Calculated properties

[r²SCAN with a full core hole] amorphous In-Zn-O with In:Zn = 5:1, O atom (neighbours In at 2.07 Å (which has 6 O), In at 2.07 Å (5 O), In at 2.11 Å (6 O)), defect-free quenched configuration #1, spectral broadening 1 eV, measured ZnO peak used as the energy calibration standard (remark: not checked against measurements; a learned potential made the glass): maximum cross-section σ_max of the 1st of 3 O K-edge absorption peaks = 1.14 Mb, O K-edge XAS peak cross-section (peak 2 of 3) = 0.66 Mb, O K-edge XANES intensity at the top of peak 3 of 3 (as a cross section) = 0.51 Mb
[r²SCAN + harmonic transition-state theory] an extra C atom in amorphous W2C, mean over cells, no tunneling (remark: not checked against measurements; an unconverged hop may be higher; mostly host atoms move at a saddle, so the prefactor is poor; exchange with the host's own atoms wasn't searched, and may be easier; for H in metallic glasses such barriers are mostly above the measured ones; a learned potential made the glass; may be off by several orders of magnitude): base-10 logarithm of the diffusivity in m²/s at 25 °C = -49.2, base-10 logarithm of the diffusivity in m²/s at 100 °C = -40.6, base-10 logarithm of the diffusivity in m²/s at 400 °C = -25.4
[HISS] interstitial O near the interface of SiO2 on Si0.5Ge0.5(001) strained to Si, 0.9 Å into the Si0.5Ge0.5 from interface 2, bonded to 1 Ge + 1 Si at charge 0, bonded to 2 Si at charge -2 (remark: one site in one model; one charge is only metastable; its rebonding leaves an atom further out short of a bond; its depth differs with its charge; the same calculation in HSE06 missed its lab check): 0/-1 CTL relative to the Si0.5Ge0.5 VBM = 2.04 eV, 0/-2 CTL relative to the Si0.5Ge0.5 VBM = 1.55 eV, -1/-2 CTL relative to the Si0.5Ge0.5 VBM = 1.07 eV
[r2SCAN meta-GGA] HfSi2 (Cmcm), freestanding 3.16 nm (010) film, 21-atomic-layer slab, both surfaces Si-terminated, unrelaxed spacing of 2.10 Å to the subsurface Hf layer, T = 300 K, transport along [100] (remark: not checked against measurements): ballistic conductance per unit width G/W = 14.6 G₀/nm, ballistic electrical conductance divided by cross-section area = 0.359 ×10¹⁵ S/m², conductance per unit cross section relative to bulk in the ballistic limit = 0.982, σ/σ_bulk (same constant τ) = 0.852
[PBEsol on HSE06 geometries] 4H-CSi (P6_3mc), Si_C–Ti_Si center, 4H polytype, charge +3, spin 1/2, on the quasi-cubic site of C and the quasi-cubic site of Si, about Cs symmetry, nucleus: Si with 4 C at 1.88 to 1.91 Å, 5.08 Å from the atom with the most spin, mean of 2 alike (remark: the ground state is unsure): net spin within the atom's Voronoi cell = 0.014 electrons
[LC-ωPBE-D3(BJ)/SMD//B3LYP-D4 with no outer waters] aqueous conversion of [In(C6H4O2)3]³⁻ (distorted octahedral, singlet, ligand bound by 6 phenolic O) to [In(C6H4O2)2(C6H5O2)(OH)]³⁻ (octahedral, singlet, ligand bound by 5 phenolic O, protonated at phenolic O), balanced by liquid water; ligand, in any protonation state: catecholate (remark: not checked against measurements): standard ΔG at 25 °C = 29.1 kJ mol⁻¹
[harmonic transition-state theory on RPBE//rev-vdW-DF2] the reaction cyclo[CH2CH2CH2CHCH]* → cyclo[CH2CH2CHCHCH]* + H* on Si-terminated ZrSi2(021) (axes c < a < b): log10 of the forward rate constant in s⁻¹ at 200 °C = 0.8, log10 of the forward rate constant in s⁻¹ at 300 °C = 3.0, log10 of the forward rate constant in s⁻¹ at 400 °C = 4.6, log10 kb (s⁻¹ per site, unit coverages) at 300 °C = 3.3, log10 of the fraction of gas-phase collisions with the surface that lead to reaction at 300 °C = -13.1
[r2SCAN meta-GGA] amorphous Ga-Zn oxide (Ga:Zn = 1:2), Zn atom (bonded to 5 O; to 4 O without the defect; 3.00 Å from the defect) at an O vacancy (charge +2; the missing O was bonded to 4 Zn; nearest metals Zn at 1.9 Å, Zn at 2.1 Å, Zn at 2.4 Å, Zn at 3.0 Å and Zn at 3.3 Å) (remark: not checked against measurements; a learned potential made the glass; without the cell's charged background, about 0.2 eV higher per unit of positive charge; with the core hole its sign may differ): Zn 1s binding energy shift without final-state effects, relative to the Zn average in the defect-free film = 0.33 eV, defect-induced initial-state shift in the Zn 1s binding energy of the same atom = -0.21 eV